Relaxed structures from a DFT study of the gas-phase insertion RuOF4 + SiCl2 → RuO(SiCl2F)F3

They can include metastable forms and fragments. Learned potentials proposed many of the starting structures.

A free molecule (2 Cl, 4 F, 1 O, 1 Ru and 1 Si atoms, singlet), relaxed in ωB97X-D3(BJ):
9
pbc="F F F"
Ru -0.085 1.138 0.21
F -0.039 0.415 1.933
F 1.394 2.046 0.831
F 0.905 1.146 -1.377
F -0.514 -1.319 -1.893
Si -0.17 -1.191 -0.363
Cl -1.613 -2.082 0.699
Cl 1.671 -1.849 0.044
O -1.549 1.697 -0.085
